crystal  case  functional  remark  result
TiN(111) with a monolayer of O occupying the next N sites and an H:O ratio of 1:3 in that layer, versus amorphous SiO$_2$ with 4.1 OH per nm²  initial uptake of MoCl5 after the inhibitor bis(dimethylamino)dimethylsilane (100 Pa; a layer with a one-molecule gap in each cell wherever it stays), precursor at 10 Pa  transition-state theory on optB88-vdW//r2SCAN+rVV10 (no better than guessing on published processes)  r2SCAN+rVV10 missed its lab check on sticking probabilities; first steps on ideal surfaces, not a film's selectivity; one patch of a glass that a learned potential made; the slab has a lower form; this approach missed its lab check on selectivity; uptake on oxidised TiN is rough  log10 of the uptake rate on oxidised TiN over that on SiO$_2$ at 250 °C 4.1
reaction Al(C2H5)(EtCp)* → Al(C2H5)* + (EtCp)* on Al/Ni-terminated NiAl(110)  -  RPBE//rev-vdW-DF2  -  forward activation barrier from the adsorbed reactant 0.44 eV
gaseous Co(O)H⁻  quartet, anion of: hydridooxocobalt  ωB97X-D3(BJ)  -  harmonic vibrational wavenumber (mode 1 of 4, in increasing order) 287 1/cm; harmonic vibrational wavenumber (mode 2 of 4, in increasing order) 288 1/cm; harmonic vibrational wavenumber (mode 3 of 4, in increasing order) 867 1/cm; harmonic vibrational wavenumber (mode 4 of 4, in increasing order) 1550 1/cm
amorphous 1:1:4 indium-gallium-zinc oxide  O atom (bonded to 1 In, 1 Ga and 2 Zn; 3.00 Å from the defect) at an O vacancy holding one H (charge +1; as H on metal; the missing O was bonded to 1 In and 3 Zn; nearest metals Zn at 1.7 Å, Zn at 1.9 Å, In at 2.2 Å, Zn at 2.5 Å and Ga at 3.6 Å)  LAK on r2SCAN geometries  such values missed their lab check; a learned potential made the glass  ¹⁷O C_Q 2.56 MHz
NO adsorbed on the Al/Sc termination of Al$_3$Sc(111)  -  RPBE//rev-vdW-DF2  the same calculation in rev-vdW-DF2 missed its lab check  binding energy to the surface (negative if bound) -2.42 eV; ΔE$_f$ (vs. NH$_3$(g), H$_2$O(g), H$_2$(g)) 1.67 eV
the reaction CH3CH(CH3)NCCH3* → CH3C(CH3)NCCH3* + H* on Al-terminated θ-CuAl2(001)  -  rev-vdW-DF2  not checked against measurements  energy of reaction with all species adsorbed separately 0.41 eV
amorphous 2:1:1 indium-gallium-zinc oxide  Zn atom (bonded to 3 O; to 4 O without the defect; 1.85 Å from the defect) at an O vacancy (charge 0; the missing O was bonded to 2 In and 2 Zn; nearest metals Zn at 1.6 Å, Zn at 1.9 Å, In at 2.1 Å, In at 2.5 Å and Ga at 3.4 Å)  HSE06 on r2SCAN geometries  such values missed their lab check; a learned potential made the glass  ⁶⁷Zn quadrupolar coupling constant C_Q 10.5 MHz
Rh  substitutional Ta impurity  PBEsol  this method missed its lab check  ΔE$_f$ at a hydrostatic volume change ΔV/V$_0$ = -1.5% 100 meV; ΔE$_f$ at a hydrostatic volume change ΔV/V$_0$ = +1.5% -96 meV; formation energy shift under -2% in-plane biaxial strain on (111) 206 meV; formation energy shift under +2% in-plane biaxial strain on (111) -180 meV; formation energy change ΔE$_{form}$ (uniaxial stress ∥ [100], -1% strain) 25 meV; formation energy change ΔE$_{form}$ (uniaxial stress ∥ [100], +1% strain) -26 meV